Simulation summary

O6 Ru1 W1 in P21/c by r2SCAN+rVV10 (remark: the magnetic order is undecided) → net magnetization 0.00 μB per atom
Ni1 O2 Sc1 in C2/m by HSE → calculated minimum direct band gap 2.37 eV